DFT results

Calculations on CuIrMn2 [C2/m] (on the lattice of Mn2IrPd) with DFT (PBE) (remark: doubtful: the average over energy may be far from the value at the Fermi level itself, and can even change the other way) yield a mean density of states in a window of roughly ±0.4 eV centred on E_F of 0.974 states/eV per atom.
With r2SCAN+rVV10, we obtain for SSe3TiW [P3m1] (+1% biaxial strain in the (0001) plane) a mean density of states in a window of roughly ±0.2 eV centred on E_F of 0.156 states/eV per atom.
With MACE-MPA-0 (machine-learned potential), we obtain for CuInSn2 [P-6m2] an average volume per atom of 24 Å³/atom.
Calculations on TaW3 [Pm-3n] with DFT-LDA yield a mean density of states in a window of roughly ±0.2 eV centred on E_F of 0.670 states/eV per atom.
Calculations on PtNi3Ge2Si2 [Pm] (+3.6% biaxial strain in the (100) plane, other dimensions held) with DFT (PBEsol) yield a ⟨d_NN⟩ of 2.357 angstrom, a min. Ge–1NN distance of 2.426 angstrom and a longest Ge bond length in the first coordination shell of 2.888 angstrom.
Calculations on B3PSb2 [P3m1] (+2% biaxial strain in the (0001) plane, other dimensions held) with DFT (PBEsol) yield a calculated band-gap energy of 0.5 eV.
Calculations on NbO4Sb [Cmmm] with PET-OMat-S (machine-learned potential) yield a softest optical mode frequency at q = 0 (negative if unstable) of -208.1 cm^-1.
Calculations on AlCu [Cmmm] (on the lattice of CoCu) with DFT (PBE) yield a mean density of states in a window of roughly ±0.2 eV centred on E_F of 0.252 states/eV per atom and an avg. Fermi velocity v_F of 9.692 10⁵ m/s.
Calculations on Hg3Pb3STe5 [Pmmm] with DFT (PBE) (remark: doubtful) yield a mean density of states in a window of roughly ±0.4 eV centred on E_F of 0.348 states/eV per atom.
Calculations on NbMoSSe3 [P3m1] with rVV10 yield an average volume per atom of 21 Å³/atom.
With PET-OMAD-S (machine-learned potential), we obtain for Ca2Ni6P5 [I4/mmm] (at 6 GPa) an average volume per atom of 13 Å³/atom.
With DFT (PBEsol), we obtain for a two-dimensional structure of ReSTe (remark: doubtful) a mean density of states in a window of roughly ±0.2 eV centred on E_F of 0.744 states/eV per atom.
With DFT (PBE), we obtain for HfNb3Si2C6 [P3m1] an average volume per atom of 13 Å³/atom.
With r2SCAN+D4, we obtain for MgO2Zn [R-3m] (remark: doubtful: it includes the strain energy of another functional's geometry) an energy per atom referenced to the Cm structure of -18.63 meV atom⁻¹.
Calculations on Al2GaInS6 [R3] with MACE-MPA-0 (machine-learned potential) (remark: without LO-TO splitting) yield a top zone-centre optical mode of 340 cm^-1.
Calculations on K2O17V8 [C2/m] with PBE+U yield a net spin moment of 0.3 μ_B/atom.